{"formula": "CrUS₃", "sg": "Pnma", "xc": "DFT-r2SCAN", "unscreened free-carrier plasma energy ħω_p [eV]": 1.17, "minimum unscreened plasma energy over polarizations [eV]": 0.45, "lowest-energy plasmon [eV]": 19.07, "total solar absorptance of an opaque surface [%]": 72, "T_vis of a 10 nm film [%]": 63, "width of the energy range where the principal components of Re ε differ in sign [eV]": 0.12}
{"formula": "Mn₂Pd₃Au₄", "sg": "C2/m", "xc": "DFT-r2SCAN", "bulk modulus B [GPa]": 152}
{"formula": "Tl₂TcI₄Cl₂", "sg": "C2/m", "xc": "r2SCAN+rVV10", "E_hull [meV/atom]": 0.0, "crystal binding energy relative to isolated atoms [eV atom⁻¹]": 2.92, "density ρ [g/cm^3]": 6.09, "formation energy per atom including spin-orbit coupling [eV atom⁻¹]": -0.678}
{"formula": "Zr2Ni9Ga", "sg": "P4/mmm", "xc": "DFT-r2SCAN", "unscreened free-carrier plasma energy ħω_p [eV]": 2.28, "minimum unscreened plasma energy over polarizations [eV]": 2.06, "lowest-energy plasmon [eV]": 15.38, "−Re(ε)/Im(ε) at a wavelength of 633 nm": 0.19, "total solar absorptance of an opaque surface [%]": 38, "T_vis of a 10 nm film [%]": 15}